DFT results

At the rev-vdW-DF2 level, SiCl2OC(CH3)(CHC(CH3)(O)) on the Si-terminated IrSi(011) surface (b < a < c) (remark: this method missed its lab check; some starts fell apart, so it may be short-lived) shows a formation energy (against CH4(g), H2O(g), SiH4(g), HCl(g) and H2(g)) of 0.43 eV.

At the transition-state theory on rev-vdW-DF2//r2SCAN+rVV10 level, the reaction Ru(dmbd)(CO)3 → Ru(CO)3* + dmbd* (Ru(dmbd)(CO)3 = tricarbonyl(2,3-dimethylbutadiene)ruthenium) at a full inhibitor layer of acetylacetone (enol) (bound by Hacac → C5H7O2* + ½ H2; 3.4 per nm²), less one molecule per cell, on pristine TiN(100) (1.78 nm² periodic slab, gas held at 10 Pa) (remark: not checked against measurements; from a constrained structure, not a true saddle; its electronic state is in doubt; the final products' energy is unknown; with estimated vibrations) shows a log10 of the net rate per site in s⁻¹, ignoring competing reactions (150 °C) of -34.7, a log10 of the net rate per site in s⁻¹, ignoring competing reactions (250 °C) of -28.7 and a log10 of the net rate per site in s⁻¹, ignoring competing reactions (350 °C) of -24.6.